Calculated properties

Formula  Space group  Case  Functional  Remark  net spin moment [Bohr magnetons per atom]
VZr3HfN5(110) surface  I4mm  slab thickness = 4.5 Å  HSE12s  not the ground state  0.3
NiAg4Fe5  Pmmm  -  HISS  -  1.7
CoCaTeO5(110) surface  C2/c  slab thickness = 10.1 Å  r2SCAN meta-GGA  -  0.4
Cu3Au-type Mn3Sb(111) surface  -  slab thickness = 4.3 Å  r²SCAN+rVV10  doubtful  3.1
CoCr2Ge  F-43m  -  MS-PBEl  doubtful  0.3
W3Cr2  P4/mmm  (101) surface, 11.9 Å film  HSEsol  -  0.3
FeMnS2  P-4m2  -  r²SCAN+D3(BJ)  -  1.8
NpYSb2  P4/mmm  -  DFT-LDA  -  1.0
Cr2NbWC3  Cm  -  HSE06 hybrid DFT  -  0.5
CsKNiCl5  Imm2  -  DFT-LDA  -  0.1
Pt2MnSe6  C2/m  -  DFT-LDA  -  0.3
BaMn2PAs  I4mm  (100) surface, 5.7 Å film  r2SCAN meta-GGA  -  1.1